A neutral vacant Se site (Va_Se) (site 4 of 6) in ordered Sn0.5Ge0.5S0.25Se0.75 (space group Pm) (32-atom cell, from the pure elements) was studied in SCAN (remark: doubtful: it includes the strain energy of another functional's geometry), where its defect formation energy equals 2.14 eV.
A neutral Cs interstitial in Cs2AgYBr6 (space group Fm-3m) (30-atom cell, from the pure elements) was studied in DFT (PBEsol), where its defect formation energy equals 1.55 eV.
Within MACE-MPA-0 (machine-learned potential), a neutral vacant Si site (Va_Si) (site 2 of 3) in ordered Si1.5Ge1.5N4 (space group Pm) (28-atom cell, from the pure elements) is found to have a defect formation energy of 11.30 eV.
Neutral interstitial H (H_i) in Hg3 Li1 (space group P63/mmc) (under +1.2% of biaxial strain in the (0001) plane, 24-atom cell, Hg-rich) was studied in PET-MAD-S 1.6 (machine-learned potential), where its defect formation energy equals 1.37 eV.
Within SCAN, a neutral S-on-Ge antisite defect (S_Ge) (site 3 of 3) in Ge3 S1 Te2 (space group Cm) (24-atom cell, from the pure elements) (remark: doubtful: it includes the strain energy of another functional's geometry) is found to have a defect formation energy of 1.11 eV.
Within PBE+D3(BJ), a neutral vacant N site (Va_N) (site 6 of 8) in Ge1 N4 Si2 (space group Pm) (28-atom cell, from the pure elements) (remark: doubtful: it includes the strain energy of another functional's geometry) is found to have a defect formation energy of 5.66 eV.
A neutral vacant Sn site (Va_Sn) in Pt2 Se6 Sn1 (space group P-3m1) (36-atom cell, from the pure elements) was studied in DFT (PBE) (remark: doubtful: it includes the strain energy of another functional's geometry), where its defect formation energy equals 2.50 eV.
A neutral vacant Ru site (Va_Ru) in Pd1 Ru1 Si4 (space group R-3m) (24-atom cell, from the pure elements) was studied in DFT (PBEsol), where its defect formation energy equals 2.30 eV.
A neutral Al-on-Ga antisite in AlGa2As3 (space group I-4m2) (54-atom cell, from the pure elements) was studied in SevenNet-l3i5 (machine-learned potential), where its defect formation energy equals -0.32 eV.
Within DFT (r2SCAN), a neutral Ir interstitial in RuIrBr6 (space group P-31m) (24-atom cell, from the pure elements) (remark: doubtful: it includes the strain energy of another functional's geometry) is found to have a defect formation energy of 3.29 eV.
Within PET-OMat-S+D3(BJ) (machine-learned potential), a neutral Cd interstitial in defect chalcopyrite CdIn2Te4 (space group I-4) (35-atom cell, from the pure elements) is found to have a defect formation energy of 0.42 eV.
A neutral vacant O site (Va_O) (site 4 of 4) in Hf1 O8 Si1 Sn2 (space group Cmm2) (24-atom cell, from the pure elements) was studied in MACE-MPA-0+D3(BJ) (machine-learned potential), where its defect formation energy equals 4.53 eV.
Within r²SCAN+rVV10, a neutral Li-on-In antisite defect (Li_In) in Ag1 In1 Li2 (space group F-43m) (32-atom cell, from the pure elements) (remark: doubtful: it includes the strain energy of another functional's geometry) is found to have a defect formation energy of 0.90 eV.
Within r²SCAN+D3(BJ), a neutral Sb-on-S antisite defect (Sb_S) in paraelectric antimony sulphoiodide (24-atom cell, from the pure elements) is found to have a defect formation energy of 1.85 eV.
A neutral Si vacancy (next to 2 Si and 6 Zr) in ZrSi2 (space group Cmcm) (30-atom cell, Si-rich) was studied in DFT (PBE) (remark: doubtful: it includes the strain energy of another functional's geometry), where its defect formation energy equals 1.14 eV.
A neutral S vacancy (site 1 of 3) in Mo2S3Te (space group P3m1) (24-atom cell, from the pure elements) was studied in r²SCAN+rVV10, where its defect formation energy equals 3.50 eV.
Within MACE-MPA-0 (machine-learned potential), a neutral N vacancy (site 2 of 5) in Ga6N5As (space group P3m1) (36-atom cell, from the pure elements) is found to have a defect formation energy of 1.85 eV.
Within DFT (r2SCAN), a neutral Si-on-Ni antisite defect (Si_Ni) (site 3 of 3) in Ni3 Pt1 Si4 (space group Pm) (32-atom cell, from the pure elements) (remark: doubtful: it includes the strain energy of another functional's geometry) is found to have a defect formation energy of 3.13 eV.
Within DFT (PBEsol), a neutral Na vacancy in CsNaH2O2 (space group Pm) (48-atom cell, from the pure elements) (remark: doubtful: it includes the strain energy of another functional's geometry) is found to have a defect formation energy of 3.02 eV.
Within DFT (LDA), a neutral vacant Mo site (Va_Mo) in Ge1 Mo1 Si1 (space group I4mm) (27-atom cell, from the pure elements) (remark: doubtful: it includes the strain energy of another functional's geometry) is found to have a defect formation energy of 3.21 eV.
Within PET-OMAD-S (machine-learned potential), a neutral Nb vacancy in Ba2CaPbNb4O12 (space group Fmmm) (40-atom cell, from the pure elements) is found to have a defect formation energy of 1.65 eV.
A neutral Sb-on-Ga antisite (site 2 of 4) in Ga4Al2P5Sb (space group P1) (24-atom cell, from the pure elements) was studied in DFT (PBE) (remark: doubtful: it includes the strain energy of another functional's geometry), where its defect formation energy equals 3.13 eV.
A neutral vacant P site (Va_P) in cubic boron monophosphide (32-atom cell, B-rich) was studied in MACE-MPA-0 (machine-learned potential), where its defect formation energy equals 2.81 eV.
A neutral Cd-on-Cr antisite defect (Cd_Cr) in spinel cadmium selenochromite (space group Fd-3m) (28-atom cell, from the pure elements) was studied in PET-OMat-S (machine-learned potential), where its defect formation energy equals 0.92 eV.
A neutral Se-on-W antisite (next to 6 Se) in WMoSe2Te2 (space group P3m1) (48-atom cell, from the pure elements) was studied in WC (remark: doubtful: it includes the strain energy of another functional's geometry), where its defect formation energy equals 3.97 eV.
A neutral C-on-Ge antisite defect (C_Ge) (3-fold site) in C3 Ge2 Si4 Sn1 (space group Cm) (30-atom cell, from the pure elements) was studied in DFT (LDA), where its defect formation energy equals -0.90 eV.
A neutral vacant Pt site (Va_Pt) in cesium hexachloroplatinate(IV) (space group Fm-3m) (36-atom cell, from the pure elements) was studied in SevenNet-0 (machine-learned potential), where its defect formation energy equals 4.09 eV.
A neutral Ge-on-S antisite defect (Ge_S) in Ge1 S1 Se1 (space group C2) (36-atom cell, from the pure elements) was studied in DFT (PBEsol), where its defect formation energy equals 1.32 eV.
A neutral vacant O site (Va_O) in bismuth oxyselenide (space group I4/mmm) (25-atom cell, from the pure elements) was studied in DFT (PBEsol), where its defect formation energy equals 3.35 eV.
A neutral Na-on-Al antisite defect (Na_Al) in Al1 Na1 Si1 (space group P4/nmm) (24-atom cell, from the pure elements) was studied in SevenNet-0 (machine-learned potential), where its defect formation energy equals 1.29 eV.
Within PET-OMAD-S (machine-learned potential), a neutral Se-on-Mo antisite defect (Se_Mo) in Mo1 Nb1 S2 Se2 (space group P3m1) (24-atom cell, from the pure elements) (remark: doubtful: it includes the strain energy of another functional's geometry) is found to have a defect formation energy of 4.83 eV.
Within DFT (PBE), a neutral vacant Zr site (Va_Zr) in zirconium(III) nitride (space group P63/mmc) (36-atom cell, N-rich) (remark: doubtful: it includes the strain energy of another functional's geometry) is found to have a defect formation energy of 0.59 eV.